Simulation summary

CrZrN2 (P-6)
functional: DFT (PBEsol)
formation energy: -1.1 eV atom⁻¹

arsenopyrite-type iridium dinitride, under biaxial strain of -0.75% in the (100) plane
functional: DFT (PBEsol)
harmonic mean of the directional hole effective masses: 0.413 m_e
average in-plane normal stress (+ tensile, − compressive): -7.431 GPa